Calculated properties

Crystal, Symmetry, System, Theory, Result
Ag2IBr, Pna21, -, HSE06, calculated VBM–CBM gap 2.46 eV
MgPSe₃, "R-3, no. 148", -, HSE06, calculated minimum direct band gap 3.01 eV
LuNbO₄ (lutetium niobate), "I4₁/amd, no. 141", -, r2SCAN, net spin moment 0.00 μB per atom
Li3BN2, C2/m, -, HSE06, calculated VBM–CBM gap 4.27 eV
silver iron iodide (Ag₂FeI₄), "I-42m, no. 121", -, r²SCAN+rVV10, enthalpy of formation -0.26 eV/atom
protactinium oxide (Pa₂O), "I4₁/amd, no. 141", -, r2SCAN, shear elastic modulus 70.4 GPa; Young's modulus 180 GPa
MgZnO2, Cm, -, HSE06, enthalpy of formation -2.13 eV/atom
Hf-Ir-Be compound HfIrBe, "Pnma, no. 62", -, r2SCAN, ρ 14.52 g/cm^3; E_coh 6.59 eV/atom; total DOS at the Fermi energy 0.51 per eV per atom
tungsten rhenium fluoride (WReF₈), "Cmmm, no. 65", -, r²SCAN+U, ρ 6.86 g/cm^3; energy above the lowest-energy combination of other phases 163 meV atom⁻¹
cobalt iron oxide (CoFe₃O₆), "P-1, no. 2", -, r²SCAN+U, "magnetisation μ0M 0.11 T; lowest energy among non-FM spin configurations, referenced to FM -266.2 meV per magnetic atom"
Gd2NF2, P-3m1, -, r2SCAN, net spin moment 0.00 μB per atom
nickel vanadium sulfide (NiV₃S₆), "P-1, no. 2", no spin, r2SCAN, ρ 4.29 g/cm^3; E_coh 4.58 eV/atom; total DOS at the Fermi energy 0.776 per eV per atom
Li₆NbPS₈, "P-42m, no. 111", -, r2SCAN, enthalpy of formation -1.20 eV/atom
Sr2Be(CN)2, I4/mmm, -, r2SCAN, net spin moment 0.00 μB per atom
lanthanum platinum silicide (LaPt₄Si), "Cmmm, no. 65", -, r2SCAN, ρ 14.59 g/cm^3; energy above the lowest-energy combination of other phases 85 meV atom⁻¹; E_coh 6.20 eV/atom; total DOS at the Fermi energy 0.44 per eV per atom
Na3SbSe3, P213, -, r²SCAN+rVV10, net spin moment 0.00 μB per atom
lithium indium oxide (Li₅InO₄), "C2/m, no. 12", -, r2SCAN, cell volume per atom 9.1 A^3/atom
Ga3AlO6, Cm, -, r²SCANh, cell volume per atom 10.1 A^3/atom
Li3Cu3Mn2O10, C2/m, -, HSE06, electronic band gap at the HSE06 level 2.62 eV
Li4O(O2), R-3m, -, derived from G₀W₀@HSE06, one-shot GW bandgap correction ΔEg on top of HSE06 2.42 eV
potassium chromium technetium oxide (K₂CrTcO₆), "Fm-3m, no. 225", -, r2SCAN, net spin moment 0.00 μB per atom
Mn2VO5, C2/c, -, r²SCAN+U, cell volume per atom 10.4 A^3/atom
Mn2F5, C2/c, -, r²SCAN+rVV10, cell volume per atom 13.0 A^3/atom
Cu₂SiSe₂S, "Cc, no. 9", -, HSE06, enthalpy of formation -0.45 eV/atom